DFT results

At the r²SCAN level, orthorhombic MgIr₃ (space group #44) (at 3 gigapascals) shows a distance from Ir to its farthest first-shell neighbor of 2.800 Å and a (V − V0)/V0 of -1.075 %.

According to r²SCAN, orthorhombic Ir₂In₂B (space group #71) (at 4.5 gigapascals) has a distance from Ir to its farthest first-shell neighbor of 2.111 Å and a (V − V0)/V0 of -2.570 %.